Calculated properties

formula, case, theory, length of the shortest adsorbate-to-surface O-Ru bond [angstrom], length of the shortest adsorbate-to-surface Al-O bond [angstrom], largest change in Al-O bond length on adsorption [angstrom], largest change in C-O bond length on adsorption [angstrom], largest change in Al-C bond length on adsorption [angstrom]
"AlMe2(OiPr) adsorbed on Ru(0001), with a quarter layer of O in hcp hollows (2×2)", "non-dissociative adsorption, θ = 0.99 nm⁻²", r2SCAN+rVV10, 2.16, 1.86, 0.164, 0.043, 0.026